Computed values

ZrSiO4, C migration by the interstitial mechanism, zircon-type, charge +4 by RPA+ on r2SCAN's orbitals (remark: this method missed its lab check) => barrier height for migration in the [0 0 1] direction 2.22 eV
C2 Cu1 N3(100) slab in Cmcm, orthorhombic, terminated by C2 Cu1 N3 over C2 Cu1 N3, from the bulk band edges by r2SCAN+rVV10 => ionisation energy 5.75 eV
Al1 Mg4(110) slab in Immm, orthorhombic, terminated by Al1 Mg4 over Al1 Mg4 by DFT-r2SCAN => displacement of surface magnesium atoms away from the middle of the slab 0.06 Å, displacement of surface aluminum atoms away from the middle of the slab -0.19 Å
In1 Pd5 Se1(001) slab in P4/mmm, tetragonal, terminated by half a layer of Se over 2 Pd by DFT-r2SCAN => direction-averaged surface stress (tensile positive) 1.8 N/m
Cr1 Nb2 V3(0001) slab in R-3m, rhombohedral, terminated by Nb over Cr by DFT-r2SCAN => workfunction 3.67 eV
Hf1 O4 Zr1 in Pc, monoclinic, pair made of aluminum incorporated on the hafnium sublattice and scandium incorporated on the hafnium sublattice, an ordered alloy by DFT-r2SCAN => metastable trap level Et − Ev (−/2−) 0.65 eV
C13H12Cl2N4OPb in P-1, triclinic by r2SCAN+rVV10 => shortest N–H distance 1.03 Å, shortest C–H distance 1.08 Å, shortest C–O distance 1.24 Å, shortest C–N distance 1.29 Å, shortest C–C bond length 1.38 Å, shortest H–Cl distance 2.27 Å
Mo2 O8 Ta1 in Cm, monoclinic by r2SCAN+U => heat of formation -2.30 eV atom⁻¹